formula & system & theory & remark & log10 of the Eyring rate constant per bond (s⁻¹) at 80 °C and 1 M etchant \\
\hline
the aqueous cleavage of the Si-O bond of Si(OH)2F-OSi(OH)3 (a cluster model of SiO2) by HF2⁻ & 1 further explicit water, etchant at 1 mol/L, associative path & PBE0-D3(BJ)/SMD//B3LYP-D4 & this method missed its lab check; the change with temperature is unreliable; with so few waters the barrier may be far off & 6.1 \\
the aqueous cleavage of the In-P bond of InCl2(H2O)-PH2 (a cluster model of InP) by HF & 3 further explicit waters, etchant at 1 mol/L, a path on which the metal first binds the new group & ωB97M-V/SMD//B3LYP-D4 & this method missed its lab check; the change with temperature is unreliable; the metal has fewer neighbors than in many solids, so may react far more easily than its film; the metal may hold too few waters; ωB97M-V's barriers on metals are below measured ones & 2.3 \\